Computed values

At the rev-vdW-DF2 level, the reaction Ir(EtCp)(CO)2* → Ir(CO)2* + (EtCp)* on Ir(111) precovered with 1.9 (EtCp) per nm² (1.61 nm² cell) (remark: this method missed its lab check on clean surfaces' barriers; the barrier may be too high, as the path starts above the reactants' lowest state) shows an ETS relative to the gas-phase reactant of -2.25 eV and a change in transition-state energy from the clean surface, with both energies relative to the gas of 1.00 eV.

According to r²SCAN+rVV10//rev-vdW-DF2, the reaction Cu(hfac)(cod)* → Cu(cyclo[CCH2CH2CHCHCH2CH2CH])(hfac)* + H* on Al-terminated θ-CuAl2(001) precovered with 21.9 Cu per nm² (1.83 nm² cell, cod: 1,5-cyclooctadiene, hfac: hexafluoroacetylacetonate) (remark: the same calculation in rev-vdW-DF2 missed its lab check on clean surfaces' barriers; the surface itself rearranges; counts from the reactant's rearranged layer; the layer is metastable) has an ETS relative to the gas-phase reactant of -1.96 eV.

At the r²SCAN+rVV10//rev-vdW-DF2 level, the surface step CpAlH2(a) → CpAlH(a) + H(a) on a RuAl(110) slab terminated by both Al and Ru (remark: the same calculation in rev-vdW-DF2 missed its lab check; the slab's lower magnetic state isn't used; the top lies below the separated reactants or products) shows an ETS relative to the gas-phase reactant of -4.74 eV.

At the rev-vdW-DF2 level, Rh(acac)3* → Rh(acac)2* + acac* on O-precovered Rh(211) (5.6 O/nm²) (1.78 nm² cell, acac: acetylacetonate) (remark: this method missed its lab check on clean surfaces' barriers; any barrier to entering the layer is left out; DFT didn't follow the whole path) shows an ETS relative to the gas-phase reactant of -0.32 eV.

At the RPBE//rev-vdW-DF2 level, the surface reaction (CH₃)₂NNH₂_ads → CH₃N(CH₂)NH₂_ads + H_ads on Mo(110) with 10.7 × 10¹⁴ cm⁻² of preadsorbed F (1.12 nm² cell) (remark: the layer has a lower arrangement that the search missed; the barrier may be too high, as the path starts above the reactants' lowest state; the layer rearranges into a higher form than its reference, and a lower one may exist; any barrier to entering the layer is left out) shows an ETS relative to the gas-phase reactant of 0.12 eV.

According to RPBE//rev-vdW-DF2, the reaction Ti(N(CH3)2)3(Cp)* → Ti(cyclo[CCHCHCHCH])(N(CH3)2)3* + H* on Si-terminated C54-TiSi2(111) precovered with 17.6 Ti per nm² (1.82 nm² cell) (remark: the program warned about an electronic state) has an ETS relative to the gas-phase reactant of -0.82 eV.

According to r²SCAN+rVV10//rev-vdW-DF2, the reaction Ru(CH2CHCHCH2)(PhEt)* → Ru(CH2CHCHCH2)* + PhEt* on Ru(0001) precovered with 7.5 O per nm² (1.59 nm² cell, PhEt: ethylbenzene) (remark: the same calculation in rev-vdW-DF2 missed its lab check on clean surfaces' barriers; the saddle is mainly another motion than the bond's breaking) has an ETS relative to the gas-phase reactant of -2.77 eV and a change in transition-state energy from the clean surface, with both energies relative to the gas of 1.04 eV.

At the RPBE//rev-vdW-DF2 level, the reaction Si2Cl6* → 2 SiCl3* on Ni/Si-terminated NiSi(111) precovered with 7.8 Ni per nm² (1.16 nm² cell) (remark: the path may rise further; only an estimate, as no saddle converged) shows an ETS relative to the gas-phase reactant of 0.56 eV.

At the RPBE//rev-vdW-DF2 level, the reaction Pt(CH3)3(Cp)* → Pt(CH3)3* + (Cp)* on Si-terminated PtSi(011) (axes b < a < c) precovered with 17.7 Pt per nm² (1.58 nm² cell) (remark: the barrier may be far too high, as the path may not begin at the reactant's lowest pose; the surface itself rearranges) shows an ETS relative to the gas-phase reactant of 0.63 eV.

According to rev-vdW-DF2, the MoBr₃–Br bond-breaking step MoBr₄* → MoBr₃* + Br* on Si-terminated t-MoSi₂(112) with 4.0 N(CH₃)₂ nm⁻² preadsorbed (1.24 nm² cell) (remark: this method missed its lab check on clean surfaces' barriers; the surface itself rearranges; the layer rearranges into a higher form than its reference, and a lower one may exist; the path may rise further; only an estimate, as no saddle converged) has an ETS relative to the gas-phase reactant of 0.32 eV.

According to optB88-vdW//rev-vdW-DF2, the reaction I2* → 2 I* on Si-terminated MnP-type RhSi(011) (axes b < a < c) precovered with 8.8 Cl per nm² (1.58 nm² cell) (remark: the same calculation in rev-vdW-DF2 missed its lab check on clean surfaces' barriers; the saddle has no imaginary mode on a rigid slab; any barrier to entering the layer is left out) has an ETS relative to the gas-phase reactant of -0.11 eV.

At the optB88-vdW//rev-vdW-DF2 level, the reaction IrCl(CO)3* → IrCl(CO)2* + CO* on Si-terminated IrSi(011) (axes b < a < c) precovered with 7.6 Cl per nm² (1.57 nm² cell) (remark: the same calculation in rev-vdW-DF2 missed its lab check on clean surfaces' barriers; the layer rearranges into a higher form than its reference, and a lower one may exist) shows an ETS relative to the gas-phase reactant of -0.09 eV and a change in transition-state energy from the clean surface, with both energies relative to the gas of 2.73 eV.